Calculated properties

Within hybrid DFT (HSE06), a Be atom occupying a B lattice site next to a C atom occupying a N lattice site in boron nitride (BN) (F-43m, No. 216) (charge -1, spin 1/2, about C3v symmetry, nucleus: B with 4 N at 1.53 to 1.58 Å, 4.08 Å from the atom with the most spin, mean of 3 alike) is found to have a nuclear quadrupole coupling constant of ¹¹B of -0.42 MHz, an EFG asymmetry parameter η of 0.18, an integrated spin magnetization in the atom's Voronoi volume of 0.005 electrons, a s-projected spin magnetization within the atom's PAW sphere of 0.001 electrons and a PAW-sphere p spin population of the atom of 0.004 electrons.